formula	symmetry	system	theory	remark	nearest-neighbour Al–N distance, charge state +1 [Å]	nearest-neighbour Al–N distance, charge state 0 [Å]	nearest-neighbour Al–N distance, charge state -1 [Å]
alpha-Si3N4	P31c	interstitial Al	HSE06 hybrid DFT	the guest may have taken a host atom's site	1.80	1.81	1.81